Simulation summary

surface reaction RhCl3(ads) + B(ads) → RhCl2(ads) + BCl(ads) on Rh(111) bearing 23.8 preadsorbed B per nm², slab cell with a surface area of 1.01 nm² | r2SCAN+rVV10//rev-vdW-DF2 (remark: the same calculation in rev-vdW-DF2 missed its lab check on clean surfaces' barriers; the surface itself rearranges; the layer rearranges into a lower form than its reference; an adsorbed state may be short-lived; it may split as it lands; the layer has a lower arrangement that the search missed; the barrier may be too high, as the path starts above the reactants' lowest state; the slab's lower magnetic state isn't used) | activation barrier from the separately adsorbed reactants: 1.40 eV
reaction Ir(hfac)(CO)2* + O* → Ir(hfac)(CO)* + CO2* on Ir(211), hfac: hexafluoroacetylacetonate | optB88-vdW//rev-vdW-DF2 (remark: the same calculation in rev-vdW-DF2 missed its lab check; only an estimate, as no saddle converged) | activation barrier from the separately adsorbed reactants: 1.85 eV